BaYSe2 in R-3m / r²SCAN+rVV10 / modulus of rigidity: 35.7 GPa / tensile modulus: 89.6 GPa / Poisson's ratio: 0.25 / crystallographic density D_x: 5.57 g cm⁻³ / bulk modulus: 60.8 GPa / universal anisotropic index: 1.6
Y2Ni7Zn3 in P2/m / DFT (r2SCAN) / real dielectric function ε_1(633 nm): -6.6 / optical dielectric constant (imaginary part, 633 nm): 20
K2Zn(NH2)4 in P-1, triclinic / DFT (r2SCAN) / effective electron mass along a direction 17° from [010]: 0.43 mₑ / m_e* at 16° from [1−11]: 0.44 mₑ / m_e* at 19° from [10−1]: 0.50 mₑ
Co2P2O7 in C2/c, monoclinic / r²SCAN+U / 3d-projected electron count per Co site in the occupied bands: 7.2 / centroid of the occupied Co 3d PDOS (E_VBM = 0): -2.49 eV / 3p-projected electron count per P site in the occupied bands: 1.1 / centroid of the occupied P 3p PDOS (E_VBM = 0): -6.30 eV / 2p-projected electron count per O site in the occupied bands: 5.1 / centroid of the occupied O 2p PDOS (E_VBM = 0): -3.91 eV
NaScNp2O8 in Cmmm, orthorhombic / DFT (r2SCAN) / electron band mass: 4.90 mₑ
TaVW2 in F-43m, cubic / DFT (r2SCAN) / Ta 5d partial density of states at the Fermi level per eV per Ta atom: 0.72 / V 3d partial density of states at the Fermi level per eV per V atom: 1.32 / W 5d partial density of states at the Fermi level per eV per W atom: 0.46
Ba3MgRu2O9 in P-3m1 / r²SCAN shifted to the HSE06 gap / calculated absorption edge offset above E_g: 0.30 eV / direct absorption onset at α = 10 μm⁻¹: 2.92 eV / direct optical absorption coefficient α at λ = 589 nm: 0.00 per μm / ideal PCE at 0.5 μm absorber thickness (direct transitions only): 7.3 %
Na2TlMnCl6 in R3, rhombohedral / r²SCAN+U+rVV10 shifted to the HSE06 gap / static index of refraction (electronic only): 1.98 / electronic contribution to the dielectric constant: 3.91 / 589 nm refractive index: 2.08 / Δn (long-wavelength limit): 0.094 / optical birefringence at 589 nm: 0.052 / direct absorption onset at α = 1 μm⁻¹: 1.31 eV